Calculated properties

When Sc₃HfC₂Sb₂ (space group P3m1, no. 156) is calculated with PET-OMat-S (machine-learned potential), the ΔE_f is -0.8 eV per atom. We ran PBEsol on Sc₃RhPd₂Ga₃ intermetallic (space group P-62m, no. 189) and found that its ΔE_f is -0.9 eV per atom.